First-principles data

According to PET-OMat-S (machine-learned potential), monoclinic Ti4WNbSi2C8 in Pm has an average volume per atom of 12.7 Å³ per atom.